First-principles data

When Sc5As4Se in No. 71 is calculated with phonons alone in r2SCAN, at 300 K, the r2SCAN electron mean free path at 300 K, including any spin-orbit correction is 16.7 nm and the phonon-limited electrical resistivity at 300 K is 17.78 micro-ohm cm. When YSc2Al9 in P63/mmc is calculated with phonons alone in r2SCAN, at 300 K, the r2SCAN electron mean free path at 300 K, including any spin-orbit correction is 11.0 nm and the phonon-limited electrical resistivity at 300 K is 19.29 micro-ohm cm. We ran the Boltzmann equation for a metal (on r2SCAN's electron-phonon coupling, with PBEsol's spin-orbit correction) on the hafnium zirconium antimonide HfZrSb in No. 62 and found that its r2SCAN electron mean free path at 300 K, including any spin-orbit correction is 3.6 nm, its resistivity due to phonon scattering at 300 K, calculated with the r2SCAN functional and any correction for spin-orbit interaction is 64.05 micro-ohm cm, its ρ(300 K) for 8 nm × 8 nm wire (r2SCAN, SOC-corrected where applicable) is 65.2 micro-ohm cm, its Drude relaxation time at 300 K (r2SCAN, with any spin-orbit correction) is 9.7 fs, its maximum-to-minimum directional resistivity ratio is 1.71 and its phonon-limited resistivity along the most conductive direction at 300 K is 48.25 micro-ohm cm. We ran phonons alone in r2SCAN, at 300 K on Sc3ZrN4 in R-3m and found that its r2SCAN electron mean free path at 300 K, including any spin-orbit correction is 11.1 nm and its resistivity due to phonon scattering at 300 K, calculated with the r2SCAN functional and any correction for spin-orbit interaction is 21.45 micro-ohm cm. When Ti2B2C in No. 166 is calculated with phonons alone in r2SCAN, at 300 K, the r2SCAN electron mean free path at 300 K, including any spin-orbit correction is 29.4 nm and the phonon-limited electrical resistivity at 300 K is 8.51 micro-ohm cm. We ran the Boltzmann equation for a metal (on r2SCAN's electron-phonon coupling, with PBEsol's spin-orbit correction) on BaCaAu4 in P6/mmm and found that its r2SCAN electron mean free path at 300 K, including any spin-orbit correction is 9.3 nm, its phonon-limited electrical resistivity at 300 K is 22.63 micro-ohm cm, its ρ(300 K) for 8 nm × 8 nm wire (r2SCAN, SOC-corrected where applicable) is 30.1 micro-ohm cm, its Drude relaxation time at 300 K (r2SCAN, with any spin-orbit correction) is 11.0 fs, its maximum-to-minimum directional resistivity ratio from r2SCAN with any spin-orbit coupling correction is 4.34 and its phonon-limited resistivity at 300 K along the most conductive direction (r2SCAN, with any spin-orbit correction) is 16.82 micro-ohm cm. We ran the Boltzmann equation for a metal (on r2SCAN's electron-phonon coupling, with PBEsol's spin-orbit correction) on rutile-type iridium(IV) oxide and found that its r2SCAN electron mean free path at 300 K, including any spin-orbit correction is 11.8 nm, its resistivity due to phonon scattering at 300 K, calculated with the r2SCAN functional and any correction for spin-orbit interaction is 13.25 micro-ohm cm, its ρ(300 K) for 8 nm × 8 nm wire (r2SCAN, SOC-corrected where applicable) is 24.2 micro-ohm cm, its Drude relaxation time at 300 K is 33.6 fs, its maximum-to-minimum directional resistivity ratio from r2SCAN with any spin-orbit coupling correction is 1.63 and its phonon-limited resistivity at 300 K along the most conductive direction (r2SCAN, with any spin-orbit correction) is 11.53 micro-ohm cm. When the tantalum carbide Ta4C3 in No. 160 is calculated with the Boltzmann equation for a metal (on r2SCAN's electron-phonon coupling, with PBEsol's spin-orbit correction), the r2SCAN electron mean free path at 300 K, including any spin-orbit correction is 8.1 nm, the phonon-limited electrical resistivity at 300 K is 64.18 micro-ohm cm, the ρ(300 K) for 8 nm × 8 nm wire (r2SCAN, SOC-corrected where applicable) is 104.5 micro-ohm cm, the Drude relaxation time at 300 K (r2SCAN, with any spin-orbit correction) is 22.6 fs, the maximum-to-minimum directional resistivity ratio from r2SCAN with any spin-orbit coupling correction is 1.43 and the phonon-limited resistivity at 300 K along the most conductive direction (r2SCAN, with any spin-orbit correction) is 57.69 micro-ohm cm. When TaC0.75 (alloy, γ, Fm-3m) is measured, the resistivity is 110.8 μΩ cm.